Computed values

When Mn at the Σ5 (310)/[001] symmetric tilt GB in body-centred cubic Mo (substituting for Mo 1.2 Å from the boundary plane, one solute atom per 0.78 nm²) is calculated with r2SCAN meta-GGA (remark: this method missed its lab check), the E_seg relative to a substitutional site in bulk Mo (negative if bound) is -0.22 eV.